Computed values

Formula & Space group & Functional & Remark & Debye temperature Θ_D from the average sound velocity [K] \\
\hline
Cd2Zn4S3Se3 & Cm & PET-MAD-S 1.6 (machine-learned potential) & - & 262.4 \\
Sc₄Sb₃AsO₁₂ & No. 160 & MACE-MPA-0+D3(BJ) (machine-learned potential) & - & 384.7 \\
Pd2Ni3GeSi3 & Amm2 & GGA-PBEsol & - & 340.7 \\
Pb5SSe2Te2 & C2/m & GGA-PBEsol & doubtful: it relaxed to a cell whose proportions differ from the given one's by over 8% & 200.0 \\
MgAlGaO4 & Imma & GGA-PBEsol & - & 691.7 \\
Co₃Cu₅ & No. 10 & SevenNet-l3i5 (machine-learned potential) & - & 380.9 \\
Fr₃YLu₂S₆ & No. 12 & HSE & - & 226.7 \\
Cu₄MoSO₁₀ & No. 8 & PET-OMat-S (machine-learned potential) & - & 273.6 \\
Na₂LaSbTe₂S₂ & No. 10 & GGA-PBEsol & - & 226.1 \\
MgLu₃Rh₃Cu₂ & No. 38 & PET-OMAD-S (machine-learned potential) & - & 238.1 \\
AuAg₂Sn & No. 119 & GGA-PBEsol & - & 169.1 \\
ordered Sn₀.₆Si₀.₄ & No. 160 & PET-OMAD-S (machine-learned potential) & - & 244.7 \\
ordered Pt₂ZnIn₀.₅Ga₀.₅ & No. 38 & PET-OMAD-S (machine-learned potential) & - & 249.2 \\
PdNi₂B & No. 63 & PET-OMat-S (machine-learned potential) & - & 379.4 \\
Sc₄CN & No. 12 & GGA-PBEsol & - & 534.5 \\
SrPb2Te3 & P-3m1 & GGA-PBEsol & - & 184.8 \\